Simulation summary

TiClF(11-20) slab (space group P6_3/mmc), 4.0 Å thick film
functional: r2SCAN meta-GGA
magnetic moment: 0.7 Bohr magnetons per atom

GdY (space group P-6m2)
functional: WC
magnetic moment: 3.8 Bohr magnetons per atom